formula & space group & case & method & remark & result \\
\hline
reactant-side complex (gas-phase ligand exchange, SnCl$_{2}$ + Al(C$_{2}$H$_{5}$)$_{3}$ → Sn(C$_{2}$H$_{5}$)Cl + Al(C$_{2}$H$_{5}$)$_{2}$Cl) & - & spin multiplicity 1 & ωB97X-D3(BJ) & - & aluminum–chlorine distance for the bond that the reaction forms 2.46 angstrom; Mayer bond order of the Al–Cl bond formed in the reaction 0.41 \\
aqueous cleavage of the Si-Si bond of SiF-Si at a corner of a ten-atom cage cut from silicon and capped with H, as on a (111) face (a cluster model of silicon) by water (helped by NH3) & - & 3 extra explicit H2O, [etchant] = 1 M, associative pathway & r2SCAN-D4/SMD//B3LYP-D4 & this method missed its lab check; no saddle was found, so a constrained structure stands in for it & Gibbs free energy of TS2 (Si–Si bond cleavage) relative to the separated reactants at 25 °C 44.0 kJ/mol \\
PZT 50/50 (Pb$_{2}$ZrTiO$_{6}$) & R3m & Re$_{Zr}$ & DFT-HSE06 & spin-orbit coupling matters here, and is left out; less sure for a partly filled d or f shell; a charge may not be stable; the host's gap is unsure & double donor level (2+/+) above E$_{v}$ 2.18 eV; double donor level (2+/+) below E$_{c}$ 1.74 eV; donor level (+/0) above E$_{v}$ 2.18 eV; donor level (+/0) below E$_{c}$ 1.74 eV; acceptor level (0/−) above E$_{v}$ 3.31 eV; acceptor level (0/−) below E$_{c}$ 0.61 eV \\
hexagonal gallium nitride & - & Al$_{Ga}$-Si$_{Ga}$ complex, charge +1, Cs symmetry, local vibrational mode: the 7th highest of 9 found about its light atoms, in a phonon gap & DFT-r2SCAN & its lab check passed, but had no case like this; further local modes may be missing & change in harmonic wavenumber when the defect's silicon-28 atom is replaced by silicon-30 -3.8 cm⁻¹ \\